First-principles data

harmonic transition-state theory on RPBE//rev-vdW-DF2 gives the reaction Ru(CH2CHCHCH2)(PhEt)* → Ru(CH2CHCHCH)(PhEt)* + H* on Ru(0001) precovered with 5.0 O per nm² (1.59 nm² cell, PhEt: ethylbenzene) (remark: may be too fast, as any rise to the separated fragments isn't counted) a log10 of the reactive sticking coefficient at 300 °C, neglecting site blocking by the layer of -14.7.